Calculated properties

Q: What does DFT (r2SCAN) give for a monoclinic Al1 Cu1 Ti2(001) slab (space group P2_1/m) (7.5-Å-thick slab)?
A: The E_surf is 2.6 J/m².

Q: What does DFT (PBEsol) give for Mg_Ti in L12 TiAl3 (site fraction 1/8)?
A: The substitutional energy is 1.7 eV.